DFT-r2SCAN run on Co6InN3 in Cmcm finished: V/N = 16.0 Å^3/atom
DFT-r2SCAN run on rock salt scandium monoarsenide in Fm-3m, spin polarisation off finished: K0 = 92 GPa
r2SCAN+U run on double perovskite Gd2FeCrO6 finished: K0 = 197 GPa
DFT-r2SCAN run on CoMnN2 in I-42d, (110) face finished: E_surf = 1.58 J m⁻²
r2SCAN+U run on Cu2NiO3 in Pmmn finished: V/N = 9.8 Å^3/atom
r2SCAN+rVV10 run on Ni2GaAlS5 in Pmma finished: mass per unit volume = 3.82 g/cc, energy relative to the most stable decomposition products = 8 meV atom⁻¹, atomisation energy per atom = 4.36 eV atom⁻¹
DFT-r2SCAN run on Ba2HfOS3 in Immm finished: V/N = 24.2 Å^3/atom
HSE06+D3 run on FeIn2Se3S in P41 finished: calculated bandgap energy = 1.39 eV
r2SCAN+U run on SrLaFeMoO6 in P-42c finished: largest site-resolved magnetic moment = 3.95 Bohr magnetons, magnetization = 0.00 T, energy advantage of parallel spin alignment over the best alternative arrangement = -136 meV per magnetic atom
DFT-PBEsol run on La4NiTi2N7 in P42/mmc finished: V/N = 14.8 Å^3/atom
r2SCAN+rVV10 run on MnS2 (manganese disulphide) in R-3m finished: net magnetization after relaxing the spin orientations = 0.00 T, net moment per magnetic atom from an unconstrained noncollinear calculation = 0.00 Bohr magnetons
r2SCAN+rVV10 run on GaSnTaS5 in P-1 finished: calculated bandgap energy = 0.00 eV
DFT-r2SCAN run on Ca12La3SmO14 in P4mm finished: V/N = 15.7 Å^3/atom
DFT-r2SCAN run on Sc2Ti2O7 in C2/m finished: formation enthalpy = -3.51 eV atom⁻¹
DFT-r2SCAN run on V2P (divanadium phosphide) in Amm2 finished: formation enthalpy = -0.86 eV atom⁻¹
r2SCAN+rVV10 run on In2SiTe5 in C2221 finished: V/N = 34.9 Å^3/atom
DFT-r2SCAN run on CaTe (calcium monotelluride) in P63/mmc finished: shear modulus μ = 25 GPa, Young modulus = 63 GPa
BEEF-vdW run on Mo4As3 in C2/m, compare: mixture finished: energy of formation ΔEf at the BEEF-vdW level = -0.083 eV atom⁻¹, BEEF-vdW ensemble spread in E_form = 0.126 eV atom⁻¹, spread in the energy relative to the mixture of competing phases = 42 meV atom⁻¹, ensemble probability of stability against decomposition into its competing phases = 0.00 %
r2SCAN+rVV10 run on KNa3Cr4Te8 in R-3m finished: total magnetic moment per atom = 0.75 Bohr magnetons per atom
DFT-r2SCAN run on AgGa in Pnma, spin polarisation off finished: formation enthalpy = 0.02 eV atom⁻¹
r2SCAN+rVV10 run on Sr6Sn2NF in Fm-3m, (111) surface finished: E_surf = 0.75 J m⁻²
DFT-r2SCAN run on MnFeCo in I4mm, (103) face finished: E_surf = 2.28 J m⁻²
DFT-r2SCAN run on Li3CoPt4 in I4/mmm finished: calculated bandgap energy = 0.00 eV
DFT-r2SCAN run on Zr2CuGe2 in C2/m finished: formation enthalpy = -0.72 eV atom⁻¹